hydrogen interstitial (H_i) in amorphous In-Sn oxide with In:Sn = 9:1 by HSE06 hybrid DFT (remark: a learned potential made the glass; not checked against measurements; the RPA puts such levels lower in energy; some of its traps are shallow in r2SCAN, and may ionise in a larger cell) => σ of ε(+1/-1) over sites 0.28 eV, spread (1σ) of the +1/-1 defect transition level over sites, once any downhill hop has occurred in each charge state 0.28 eV
an O vacancy in amorphous In2O3 (in cells of 150 atoms) by HSE06 (relaxed in HSE06) (remark: a learned potential made the glass; not checked against measurements; the RPA puts such levels lower in energy; leaves out sites that trap nothing; some of its traps are shallow in r2SCAN, and may ionise in a larger cell) => σ of ε(+2/0) over sites 0.29 eV, spread (1σ) of the +2/0 defect transition level over sites, once any downhill hop has occurred in each charge state 0.17 eV
interstitial H in amorphous In-Hf-Zn oxide (In:Hf:Zn = 3:1:2) by r2SCAN meta-GGA (remark: a learned potential made the glass; not checked against measurements; the RPA puts such levels lower in energy; some of its traps are shallow in r2SCAN, and may ionise in a larger cell) => σ of ε(+1/-1) over sites 0.17 eV, spread (1σ) of the +1/-1 defect transition level over sites, once any downhill hop has occurred in each charge state 0.15 eV
H at an interstitial site of a-InGaSnZnO (In:Ga:Sn:Zn = 2:1:1:2) by r2SCAN meta-GGA (remark: a learned potential made the glass; not checked against measurements; the RPA puts such levels lower in energy) => width (standard deviation) of the distribution of (+1/-1) transition levels over sites (charge -1 limited to the hydride form) 0.16 eV